First-principles data

Formula, Space group, Case, Theory, Result
HfMoCr4, F-43m, "neutral Cr vacancy, 24-atom cell", HSE, electronic density of states near the Fermi level (within about 0.4 eV) 0.532 states/eV per atom
CaPd4Al6, "P-6m2, #187", "Ni(Pd) defect (9-fold site), 1-in-12 replacement", BLYP, electronic density of states near the Fermi level (within about 0.4 eV) 0.351 states/eV per atom
ScCr3W2, "Cm, #8", -, GGA-PBEsol, electronic density of states near the Fermi level (within about 0.4 eV) 0.894 states/eV per atom; ΔE_mix vs. C2/m ScCr5 and C2/m ScW5 58.88 meV/atom
Si5C2Sn3, Cm, -, MS-B86bl, electronic density of states near the Fermi level (within about 0.4 eV) 0.229 states/eV per atom
Co2Al2Si, "P-3m1, #164", "Cd(Al) defect, 1-in-12 replacement", r2SCAN+rVV10, electronic density of states near the Fermi level (within about 0.4 eV) 0.580 states/eV per atom
Mg5ZnGa4, "P4/mmm, #123", "neutral V(Zn) defect, 40-atom supercell", HSE, electronic density of states near the Fermi level (within about 0.4 eV) 0.316 states/eV per atom
TiMoSi, "Pnma, #62", "neutral Mo(Ti) defect, 24-atom supercell", GGA-PBEsol, electronic density of states near the Fermi level (within about 0.4 eV) 0.596 states/eV per atom
Sr2Ca3Zn2, "P-1, #2", -, r2SCAN+rVV10, electronic density of states near the Fermi level (within about 0.4 eV) 1.070 states/eV per atom